compound, space group, case, functional, remark, formation energy [eV per atom], experiment
hexagonal Al4B4N4As3P, "P-6m2, #187", -, LDA, -, -0.36, -
tetragonal YBa2Cu3O6, -, -, MACE-MPA-0 (machine-learned potential), -, -2.02, -
ZrV2N3, P-3m1, -, PBE, doubtful: it includes the strain energy of another functional's geometry, -1.23, -
monoclinic ordered LuTa0.5Nb0.5O4, "P2, #3", -, r2SCAN, doubtful: it includes the strain energy of another functional's geometry, -3.51, -
6R-tantalum diselenide, "R3m, #160", "ultrathin sheet, layer number N = 1", PBE+D3(BJ), -, -0.66, -
monoclinic ordered Sn0.25Ge0.75O2, "P2, #3", -, r2SCAN, -, -1.82, -
Zn4Hg4S4Te3Se, P3m1, -, PBE, -, -0.35, -
orthorhombic ordered Zr0.5Ti0.5O2, "Pmmm, #47", -, rSCAN, doubtful: it includes the strain energy of another functional's geometry, -3.50, ZrTiO4 (Pbcn): formation enthalpy -2024.1 kJ/mol (298 K)
monoclinic ordered GeSe0.5Te0.5, "P21/m, #11", -, PET-OMAD-S (machine-learned potential), doubtful: it includes the strain energy of another functional's geometry, -0.14, -
SnGeSi, C2/m, -, MACE-MPA-0+D3(BJ) (machine-learned potential), -, 0.08, -
monoclinic PdTaNbS6, "Cm, #8", "ultrathin sheet, layer number N = 1", LDA, doubtful: it includes the strain energy of another functional's geometry, -0.96, -
monoclinic Ta2W4C5N, "Cm, #8", -, rev-vdW-DF2, -, -0.35, -
Ga6As2Sb3P, Cm, -, PBEsol, -, -0.18, -
orthorhombic Ta2W2C3N, "Fmm2, #42", -, PET-MAD-S 1.6 (machine-learned potential), -, -0.53, -
Ni2CuZn3, P4/mmm, -, MACE-MPA-0 (machine-learned potential), -, -0.19, -
rhombohedral MoSi4C5, "R3m, #160", -, r2SCAN, doubtful: it includes the strain energy of another functional's geometry, -0.12, -